Computed values

When a Se dopant on an O site in monoclinic hafnium(IV) oxide (charge -1, spin 1/2, on the O site with 3 Hf at a mean 2.08 Å, about C1 symmetry, nucleus: Hf with 7 O at 2.05 to 2.27 Å, 3.09 Å from the atom with the most spin) is calculated with HSE06 hybrid DFT, the ∫(ρ↑ − ρ↓) dV over the atom's Voronoi cell is 0.172 electrons, the Ns↑ − Ns↓ in the atom's PAW sphere is 0.001 electrons, the p-orbital spin population in the atom's PAW sphere is 0.003 electrons and the d-projected spin magnetization within the atom's PAW sphere is 0.148 electrons.

We ran PBEsol ΔSCF on HSE06 geometries on an Al atom (bonded to 4 O at 1.81 to 1.93 Å and 1 N at 1.84 Å; bonded to the added N; 3.4 Å into the amorphous Al2O3 from the interface) at an O vacancy with added N (charge 0; spin moment 1 μB; 5.2 Å into the amorphous Al2O3 from the interface) in a stack of a-Al₂O₃/a-InGa₃Zn₂O₈ stack (remark: atoms' shifts narrowly missed their lab check; one small model of the interface; includes a wider rearrangement of the stack; the frozen core made Al's shifts 12% off in test molecules) and found that its initial-state Al 2p CLS vs. the mean line of the defect-free a-Al₂O₃ interior is -0.44 eV and its final-state contribution to the Al 2p core-level shift relative to the mean line inside defect-free amorphous Al₂O₃ is -0.18 eV.

We ran r²SCAN with semicore states on a Ga atom (bonded to 4 O at 1.85 to 1.88 Å) in non-crystalline In-Ga oxide of metal composition In:Ga = 1:2 (defect-free, quenched sample 8) (remark: such values missed their lab check; a learned potential made the glass) and found that its ⁷¹Ga quadrupolar coupling constant C_Q is 13.7 MHz.

When single Zr atom on freestanding monolayer 1H-MoSe₂ with one Mo and three adjacent Se atoms removed from the upper face is calculated with RPBE on r²SCAN+rVV10 geometries (remark: the same calculation in r2SCAN+rVV10 missed its lab check), the binding strength at the deepest site, measured from the isolated atom (positive if bound) is 7.42 eV, the transition-state energy for penetration relative to the free atom is -6.05 eV, the ΔE at the most stable site, relative to an adatom on the defect-free sheet is -5.54 eV and the ΔETS for passing through the sheet (ref. adatom on pristine sheet) is -4.16 eV.

We ran dielectric-dependent range-separated hybrid r²SCAN on Bi substituting for Mo in free-standing monolayer 2H-MoSe₂ (remark: such values missed their lab check) and found that its (+1/0) defect level above the top of the valence band is 0.51 eV, its (+1/0) defect level below the bottom of the conduction band is 1.93 eV, its (+1/0) charge transition level relative to the vacuum level is -5.48 eV, its (0/-1) defect level above the top of the valence band is 1.30 eV, its (0/-1) defect level below the bottom of the conduction band is 1.14 eV and its (0/-1) charge transition level relative to the vacuum level is -4.69 eV.

When a defect pair of an As dopant on a Si site and a C dopant on an O site in α-quartz silicon(IV) oxide [P3₂21, no. 154] (net spin 1 μB at charge 0 and 0 μB at charge -1) is calculated with r2SCAN meta-GGA (remark: it has rearranged away from the named sites; such barriers missed their lab check, and real ones can be far lower), the classical electron capture barrier at charge 0 from the configuration coordinate diagram is 0.21 eV, the Marcus barrier for electron capture in charge state 0 is 0.22 eV and the non-radiative hole-capture barrier by Marcus theory, starting from charge state -1 is 2.11 eV.

We ran r²SCAN on HSE06 geometries on a defect pair of a Fe dopant on a Ga site and a N interstitial in wurtzite gallium mononitride [P6₃mc, no. 186] (charge 0, spin 2, about Cs symmetry, nucleus: Ga with 4 N at 1.93 to 1.96 Å, 3.18 Å from the atom with the most spin, mean of 2 alike) (remark: the isotropic part lacks core polarization; in a test radical the isotropic part was over 25% off the all-electron value) and found that its A_iso(⁶⁹Ga) is 7.36 MHz and its dipolar hyperfine coupling T(⁶⁹Ga) (A∥ = A_iso + 2T) is 1.00 MHz.

We ran HSE06-D3(BJ)//r²SCAN+rVV10 with a ωB97M-V cluster correction on the etch step (*Ge)2(*GeCl)GeCl + F(g) → (*Ge)2GeClF + *GeCl• (F• breaking the Ge-Ge dimer bond) on dimer-reconstructed Ge(100)-(2×1) surface with each dimer atom capped by one Cl (1.28 nm² cell) (remark: not checked against measurements) and found that its reaction energy ΔEr from the isolated reactants to the product is -2.97 eV.

We ran HSE06 hybrid DFT on near-interfacial V_N (Cl added) in Si₃N₄/Si(001) (0.1 Å into the Si from interface 1) (remark: one site in one model; the defect moves or rebonds away from this site; includes a wider rearrangement of the stack; not checked against measurements) and found that its energy required to remove the Cl atom to a free neutral atom at fixed defect charge 0 is 3.73 eV, its Eb vs. free Cl atom (EF at Si midgap, positive if bound) is 3.73 eV and its energy required to remove Cl as a free atom with EF at the bottom of the Si conduction band is 3.41 eV.

We ran G0W0 from r²SCAN + r²SCAN relaxation energies on interstitial N in cubic La2O3 [Ia-3] (remark: a lower state may be missing; r2SCAN misplaces the host's 4f levels; the host's gap may be too narrow; not converged with the cell's size; not checked against measurements) and found that its (+3/+2) defect level above the top of the valence band is 0.88 eV.

When the metathesis reaction Ti(CH₃)Cl₃(g) + SiH₃N(CH₃)₂(g) → Ti(N(CH₃)₂)(CH₃)Cl₂(g) + SiH₃Cl(g) is calculated with transition-state theory with Eckart tunneling on r²SCAN-D4//ωB97X-D3(BJ) (remark: not checked against measurements), the log₁₀ of the rate coefficient in cm³ molecule⁻¹ s⁻¹ at 100 °C in the high-pressure limit is -21.4, the log₁₀ of the rate coefficient in cm³ molecule⁻¹ s⁻¹ at 200 °C in the high-pressure limit is -20.3, the log₁₀ of the rate coefficient in cm³ molecule⁻¹ s⁻¹ at 300 °C in the high-pressure limit is -19.5 and the log₁₀ of the rate coefficient in cm³ molecule⁻¹ s⁻¹ at 400 °C in the high-pressure limit is -18.9.

We ran harmonic transition-state theory on r²SCAN+rVV10//rev-vdW-DF2 on the reaction MoO₂F₂* + B* → MoO₂F* + BF* on Mo(110) precovered with 23.2 B per nm² (1.12 nm² cell) (remark: the same calculation in rev-vdW-DF2 missed its lab check on clean surfaces' barriers; may be too fast, as any rise to the separated fragments isn't counted) and found that its base-10 logarithm of the per-site forward rate constant in s⁻¹ at 200 °C and unit coverages is 0.2, its base-10 logarithm of the per-site forward rate constant in s⁻¹ at 300 °C and unit coverages is 2.4 and its base-10 logarithm of the per-site forward rate constant in s⁻¹ at 400 °C and unit coverages is 3.9.

When the breaking of the silicon–silicon bond in SiH₂(OH)-Si(SiH₃)₂GeH₃ (a molecular model of SiGe) by the HF₂⁻ ion in water (3 further explicit waters, etchant at 1 mol/L, associative path) is calculated with ωB97M-V/SMD//B3LYP-D4 (remark: this method missed its lab check; the change with temperature is unreliable; rough, as its top isn't a saddle), the activation free energy at 80 °C (largest rise from the reactants or any earlier minimum) is 65.3 kJ mol⁻¹ and the common logarithm of the transition-state theory (TST) rate per bond per second in 1 molar etchant at 80 °C is 3.2.

When Si3H8 adsorbed on Si-terminated tetragonal MoSi2(112) precovered with 14.5 F per nm² (1.24 nm² cell) is calculated with optB88-vdW//rev-vdW-DF2 (remark: the same calculation in rev-vdW-DF2 missed its lab check on clean surfaces; the surface itself rearranges; the layer rearranges into a lower form than its reference; may include a further rebuilding of the surface), the chemisorption or physisorption energy (negative if bound) is -0.78 eV and the ΔE_ads relative to the clean surface (positive = weaker adsorption) is -0.14 eV.

We ran r2SCAN meta-GGA on a Fe dopant on an In site in rhombohedral IGZO [R3m, no. 160] (ordered model, charge +1, 4 unpaired electrons) and found that its Fe-O bond length (2 nearest O atoms) is 1.92 Å, its Fe–O bond-stretching stiffness for each of the 2 O atoms closest to Fe is 4.7 eV/Å², its distance from Fe to each of its 3rd to 4th closest O neighbors is 1.95 Å, its k_stretch(Fe–O) for the 3rd–4th nearest O is 3.4 eV/Å², its interatomic distance r(Fe–O) to the 5th closest O atom is 2.10 Å and its k_stretch(Fe–O) for the 5th nearest O is 0.6 eV/Å².

We ran LAK on r²SCAN geometries on an O atom (bonded to 2 In and 2 Zn; 2.68 Å from the defect) at an O vacancy holding two H (charge 0; as two H on metals; the missing O was bonded to 1 Ga and 3 Zn; nearest metals Zn at 1.9 Å, Zn at 2.0 Å, Zn at 2.5 Å, Ga at 3.2 Å and Zn at 3.3 Å) in a-InGaZnO (In:Ga:Zn = 2:1:3) (remark: such values missed their lab check; a learned potential made the glass) and found that its C_Q(¹⁷O) is 2.88 MHz.

When Sb-for-Ni substitution in amorphous Ni₅₀Zr₅₀ (mean over sites) is calculated with r2SCAN meta-GGA (remark: this method missed its lab check; a learned potential made the glass; only 1 site gave a value; sites were chosen for an easy hop of the host's atom), the excess activation energy of vacancy-mediated hopping over Ni's own (hop barrier difference less vacancy binding) is -0.03 eV.

We ran r²SCAN+rVV10 on EtOH adsorbed on chlorinated α-Al2O3(0001), with 5.1 terminal Cl and 5.1 bridging OH per nm² (coverage 0.73 per nm², intact) and found that its sum of the net atomic Bader charges over the adsorbate is 0.02 e and its vacuum level shift upon adsorption is -0.85 eV.

When the reaction Ge-Se + H2 → Ge-H + H-Se of one molecule with one Ge-Se bond in vitreous GeSe (lowest found in a search over such bonds) is calculated with r²SCAN on r²SCAN+rVV10 geometries (remark: barely checked against measurements; a learned potential made the glass; probably about 0.2 eV too low, to judge by coupled cluster on molecules; a higher saddle may lie on the way), the transition state energy ETS (referenced to the free gas and pristine glass) is 0.93 eV.

When a Zn atom (bonded to 4 O at 1.90 to 2.06 Å) in non-crystalline Ga-Zn oxide of metal composition Ga:Zn = 1:5 (defect-free, quenched sample 7) is calculated with LAK on r²SCAN geometries (remark: such values missed their lab check; a learned potential made the glass), the electric quadrupole interaction constant C_Q(⁶⁷Zn) is -12.3 MHz.

We ran r²SCAN+rVV10 on the removal of one surface atom as SiI2(g) on Si(110), with one H on each top Si atom, after replacing 7.2 H per nm² by I (1.25 nm² cell) (remark: not checked against measurements; a rebuilt layer, which a real surface needn't reach; an upper bound) and found that its energy of removal at the most favourable site found, using surface ligands where any are needed is 4.23 eV.

When gaseous BCl2(OSiH3) (name: dichloro(siloxy)borane) is calculated with binary-encounter-Bethe (BEB) theory on G0W0 levels//ωB97X-D3(BJ) (remark: not checked against measurements), the position of the maximum in the electron ionisation cross-section is 72 eV.

We ran RPBE//rev-vdW-DF2 on the reaction Ru(C2H5)Cp(CO)2* → RuCp(CO)2* + C2H5* on Ru(10-15) precovered with 8.9 CO per nm² (1.69 nm² cell) (remark: the barrier may be far too high, as the path may not begin at the reactant's lowest pose; any barrier to entering the layer is left out) and found that its ETS − E(gas-phase reactant) is 2.77 eV.

When an F atom (in F6W; bonded to W, and to Al of the surface; one of 2 alike) of reacted WF6 (turned into F6OW (with O from the slab, on Al)) on AlN(10-10), with one OH on each top Al and one H on each top N (coverage 1.08 per nm²) is calculated with r²SCAN+rVV10 (remark: the surface is metastable, as it has a lower form; other products may be lower), the bond length d(F-W) is 2.23 Å, the distance from adsorbate F to the bonded surface Al atom is 1.98 Å and the height above the topmost non-hydrogen atom of the adsorbate-free surface is -0.2 Å.